Simulation summary

According to r2SCAN+rVV10, Pm-3m NiAl(110) on Pnma Ca3AsN(100) (remark: this method failed a lab check: work of separation) has a work of separation of 1.47 J/m^2.
At the r2SCAN+rVV10 level, Cmc21 Si2N2O(110) on P63mc BeO(0001)B, fit 3 shows a work of separation of 2.12 J/m^2, a minimum interfacial distance of 1.55 Å and an interface dipole of 2.94 eV.
According to r2SCAN+rVV10 with HSE06 band edges, monolayer WSi2N4 on ZrSiS (remark: this method failed a lab check: a barrier's change between two contacts, against spectra) has a Schottky barrier to the conduction band of 1.89 eV and a Schottky barrier to the valence band of 0.800 eV.
According to r²SCAN, GdPt₂Si₂ (P4/nmm) has a formation energy per atom of -1.15 eV atom⁻¹.
According to r2SCAN+rVV10, Cd(0001) bonded to C-ended WC(0001) (tungsten carbide type) has a work of separation of 2.06 J/m^2, an effective work of adhesion min(W_sep, 2γ_metal) of 0.919 J/m^2, a θc of 0 ° and an equilibrium interface separation deq of 2.00 Å.
According to r²SCAN, a MoRu/a-SiO₂ gate stack (remark: a learned potential made the glass) has an eWF of 4.10 eV, an electrode work function (WF) after interface cleavage of 4.23 eV and an unrelaxed W_sep of 1.44 J/m^2.
According to HSE06 + SOC, the interface of Ga₀.₅₆₂₅Al₀.₄₃₇₅As with GaP₀.₀₆₂₅As₀.₉₃₇₅, pseudomorphic on AlAs₀.₇₅P₀.₂₅(001) has a barrier height for electrons going from Ga0.5625Al0.4375As to GaP0.0625As0.9375 of -0.265 eV, a barrier height for holes going from Ga0.5625Al0.4375As to GaP0.0625As0.9375 of -0.220 eV, a calculated Eg(Al₀.₄₃₇₅Ga₀.₅₆₂₅As) of 1.89 eV and a calculated Eg(GaAs₀.₉₃₇₅P₀.₀₆₂₅) of 1.41 eV.
At the r2SCAN+rVV10 level, the LaAlO₃(011̄2) (R3̄c)/CaMg₂As₂(0001) (P3̄m1) interface shows a minimum interfacial distance of 1.93 Å.